Computed values

| Compound | Space group | Case | Functional | Remark | Principal ⁷³Ge hyperfine value (smallest in size) [MHz] | Principal ⁷³Ge hyperfine value (middle in size) [MHz] | Principal ⁷³Ge hyperfine value (largest in size) [MHz] |
|---|---|---|---|---|---|---|---|
| diamond-cubic Ge | Fd$\bar{3}$m | vacancy-vacancy pair (VGe–VGe), at the measured lattice, charge -3, spin 1/2, about C1 symmetry, nucleus: Ge with 4 Ge at 2.46 to 2.52 Å, 5.63 Å from the atom with the most spin | hybrid DFT (HSE06) | probably depends on the cell's size; sensitive to the k-mesh; rough, as it's sensitive to the k-mesh; the isotropic part lacks core polarization | -20.7 | -21.6 | -27.2 |
| quartz (SiO$_2$) | P3$_2$21 | carbon-germanium pair (CO–GeSi), charge -1, spin 1/2, about C1 symmetry, nucleus: Ge with 3 O at 1.78 Å and 1 C at 1.82 Å, part of the defect, 1.82 Å from the atom with the most spin | hybrid DFT (HSE06) | the isotropic part lacks core polarization | 25.6 | 31.0 | 31.8 |